DFT results

[DFT-r2SCAN] Li12ScF15 (lithium scandium fluoride) in C2/m: volume per atom = 8.8 Å³/atom
[DFT-r2SCAN] K2TaSbO6 in Fm-3m: magnetic moment = 0.00 μB/atom
[DFT-r2SCAN] Ca-Pd-Tl compound CaPd3Tl2 in P6mm: magnetic moment = 0.00 μB/atom
[DFT-PBEsol] Rb2CdIn4As in Pmmn: volume per atom = 29.8 Å³/atom
[DFT-r2SCAN] PtGe2Se4 in P2/m: mass density = 5.85 g/cc, energy above the convex hull of competing phases = 76 meV atom⁻¹, cohesion energy = 3.71 eV/atom
[DFT-r2SCAN] NaWB3O8 in P1: volume per atom = 12.8 Å³/atom
[DFT-r2SCAN] Li2CuTaO4 (lithium copper tantalum oxide) in C2/m: magnetic moment = 0.00 μB/atom
[phonons alone in r2SCAN, at 300 K] Pd5InSe (palladium indium selenide) in P4/mmm: electron mean free path λ at 300 K (r2SCAN) = 7.9 nm
[r2SCAN, of the electrons alone, at long wavelengths] KNaTl2Se4 in I422: birefringence magnitude = 0.625, n = 2.740
[DFT-HSE06] PtSnSe (platinum tin selenide) in Pca21: magnetic moment = 0.00 μB/atom
[DD-RSH-CAM with spin-orbit coupling] Pb2SnBr6 (lead tin bromide) in C2/m: calculated DD-RSH-CAM minimum direct gap minus fundamental gap = 0.29 eV
[DFT-PBEsol] BaMg2Ag4Si2 (barium magnesium silver silicide) in P4/mmm: bulk resistivity at room temperature = 15.5 uOhm cm
[DFT-r2SCAN] Mg-Ga-Pb compound Mg5Ga2Pb in I4/mcm: heat of formation = -0.12 eV/atom
[r2SCAN+rVV10] Lu2FeCF2 in Immm: volume per atom = 13.6 Å³/atom
[r2SCAN+rVV10, from the optical spectrum] SbAs (antimony arsenide) in R3m: ω_p,intra = 2.26 eV
[PBEsol, at 300 K with vibrations] Ta-Zn compound TaZn2 in Fd-3m: atomic volume at 300 K with phonon contributions (PBEsol) = 14.47 Å³/atom
[DFT-r2SCAN] Pt-Tl compound Pt3Tl4 in R-3m: magnetic moment = 0.00 μB/atom
[r2SCAN+rVV10] PbTiO3 in R3m: frequency of the softest optical mode at the Brillouin-zone center = 55 cm⁻¹, maximum zone-center phonon frequency with LO-TO splitting = 719 cm⁻¹
[DFT-r2SCAN] Ni-Al compound Ni3Al4 in P4/mmm: magnetic moment = 0.00 μB/atom
[DFT-r2SCAN] LiYGe (lithium yttrium germanide) in P-62m: transport spin polarisation P_t (negative for minority spin) = 0.0 %
[r2SCAN+rVV10] Na2SrBe2H8 (sodium strontium beryllium hydride) in R-3m: mass density = 2.00 g/cc, energy above the convex hull of competing phases = 11 meV atom⁻¹, cohesion energy = 2.77 eV/atom
[r2SCAN+rVV10] Rb4HfBi2S (rubidium hafnium bismuth sulfide) in Pm: magnetic moment = 0.00 μB/atom
[r2SCAN+rVV10, from the optical spectrum] Na5SnSb4 (sodium tin antimonide) in P4/m: ω_p,intra = 5.71 eV
[DFT-r2SCAN] Pt-Au-Al compound Pt2Au3Al10 in Immm: mass density = 7.80 g/cc, energy above the convex hull of competing phases = 2 meV atom⁻¹, cohesion energy = 4.52 eV/atom, density of states at the Fermi level = 0.34 per eV per atom